Computed values

harmonic transition-state theory on optB88-vdW//rev-vdW-DF2 run on the reaction N2H4* → 2 NH2* on Mo(110) precovered with 3.6 PF3 per nm², 1.12 nm² cell (remark: the same calculation in rev-vdW-DF2 missed its lab check on clean surfaces' barriers) finished: log10(k_1/s⁻¹), forward step, T = 200 °C = 10.7, log10(k_1/s⁻¹), forward step, T = 300 °C = 11.2, log10(k_1/s⁻¹), forward step, T = 400 °C = 11.5, log10(k_rev/s⁻¹) at 300 °C, per site at unit coverages = -10.8
harmonic transition-state theory on r2SCAN+rVV10//rev-vdW-DF2 run on H loss from adsorbed (CH3)2NNH2 to give CH3N(CH2)NH2* and H* on Ir(111) after preadsorption of 1.9 C5H5 per nm², 1.61 nm² cell (remark: the same calculation in rev-vdW-DF2 missed its lab check on clean surfaces' barriers; the layer has a lower arrangement that the search missed; may be too fast, as any rise to the separated fragments isn't counted) finished: log10(k_1/s⁻¹), forward step, T = 200 °C = 6.1, log10(k_1/s⁻¹), forward step, T = 300 °C = 7.3, log10(k_1/s⁻¹), forward step, T = 400 °C = 8.1
harmonic transition-state theory on optB88-vdW//rev-vdW-DF2 run on bond-breaking step (CH3)3CNH2* → CH3C(CH2)(CH3)NH2* + hydrogen adatom on rhodium (111) with a preadsorbed PF3 density of 3.0 nm⁻², 1.01 nm² cell (remark: the same calculation in rev-vdW-DF2 missed its lab check on clean surfaces' barriers; may be too fast, as any rise to the separated fragments isn't counted) finished: log10(k_1/s⁻¹), forward step, T = 200 °C = 3.2, log10(k_1/s⁻¹), forward step, T = 300 °C = 4.8, log10(k_1/s⁻¹), forward step, T = 400 °C = 5.9
harmonic transition-state theory on rev-vdW-DF2 run on reaction Ru(PhEt)(chd)* + O* → Ru(chd)* + cyclo[C(CH2CH3)CH(O)CHCHCHCH]* on Ru(10-15) precovered with 5.9 O per nm², 1.69 nm² cell, PhEt: ethylbenzene, chd: 1,3-cyclohexadiene (remark: this method missed its lab check on clean surfaces' barriers; a bond is so stretched that an adsorbate may be little more than its pieces; the layer rearranges into a higher form than its reference, and a lower one may exist; the search may have missed a lower arrangement of the layer; the barrier may be too low, as DFT didn't follow the whole path; only an estimate, as no saddle converged; may be too fast, as any rise to the separated fragments isn't counted) finished: log10 k_fwd (s⁻¹ per site, unit coverages) at 200 °C = -1.9, log10 k_fwd (s⁻¹ per site, unit coverages) at 300 °C = 0.8, log10 k_fwd (s⁻¹ per site, unit coverages) at 400 °C = 2.7